DFT (r2SCAN) gives Co₂₁B₆Sb₂ (Fm3̄m) a net magnetic moment μ of 0.9 μB per atom.
r²SCAN+U gives W₈ZrSc₇Sr₁₆O₄₈ (P1) a shear modulus of 78 GPa and an elastic modulus of 201 GPa.
DFT (r2SCAN) gives Be₂Nd₂GeO₇ (P4̄2₁m) a density of 5.78 g/cm3 and an energy above the convex hull of competing phases of -35 meV atom⁻¹.
r²SCAN+rVV10 predicts that Ga₂SiS(110) surface (I4̄2d) has an electron affinity Eea calculated with a semilocal XC functional of 3.74 eV and a semilocal IP of 5.42 eV.
r²SCAN+rVV10 predicts that Pb₃₁GeSe₃₂ (R3m) has an E_f of -0.6 eV atom⁻¹.
DFT (r2SCAN) gives Sr4BiOsV6O22 (P1) a shear modulus of 36 GPa and an elastic modulus of 94 GPa.
DFT (r2SCAN) gives Al₆Co₅Mn (P4/mmm) a maximum local magnetic moment of 2.74 μB, a magnetization of 0.16 T, a spin polarization ratio at the Fermi energy (absolute value) of 5 % and an energetic preference for ferromagnetism over the lowest-lying alternative ordering of 5 meV per magnetic atom.
DFT (r2SCAN) gives GaCo₄Fe (P3m1) a maximum local magnetic moment of 3.00 μB, a magnetization of 1.67 T, a spin polarization ratio at the Fermi energy (absolute value) of 58 % and an energetic preference for ferromagnetism over the lowest-lying alternative ordering of 83 meV per magnetic atom.
hybrid DFT (HSE06) gives Mo₃In₁₇BiO₃₆ (P1) a theoretical band gap including spin-orbit coupling of 2.68 eV, a density of 7.07 g/cm3 and an energy above the convex hull of competing phases of 50 meV atom⁻¹.
r²SCAN+rVV10 gives YZr3N4 (Pm-3m) a density of 6.94 g/cm3, an energy above the convex hull of competing phases of 51 meV atom⁻¹, a cohesion energy of 7.18 eV atom⁻¹ and a total DOS at the Fermi energy of 0.27 per eV per atom.
DFT (PBEsol) gives InAcCa(101̄2) surface (P6₃/mmc) a work function of 3.2 eV.
DFT (r2SCAN) gives SrBa₂Li (P4mm) a net magnetic moment μ of 0.0 μB per atom.